| crystal | space group | system | method | DOS within ~0.2 eV of EF [states/eV per atom] |
|---|---|---|---|---|
| Sc₂InAuSe₄ | P2/m | - | DFT (r2SCAN) | 0.074 |
| B1 yttrium antimonide | - | cell parameters taken from USb | AM05+SOC | 0.155 |